Simulation summary

At the r²SCAN level, the point defect C_i in sphalerite (ZnS) shows a Bader charge of the C atom in charge state +3 of -0.43 e, a Bader charge of the C atom in charge state +2 of -0.53 e, a Bader charge of the C atom in charge state +1 of -0.97 e, a Bader charge of the C atom in charge state -1 of -1.02 e and a Bader charge of the C atom in charge state -2 of -1.10 e.
At the r2SCAN+rVV10 level, the point defect C_Zn in ordered Mg0.5Zn0.5Se (P-4m2, no. 115) (an ordered alloy) shows a Bader charge of the C atom in charge state +2 of -0.39 e, a Bader charge of the C atom in charge state +1 of -0.37 e, a Bader charge of the C atom in charge state 0 of -0.14 e, a Bader charge of the C atom in charge state -1 of -0.69 e and a Bader charge of the C atom in charge state -2 of -0.95 e.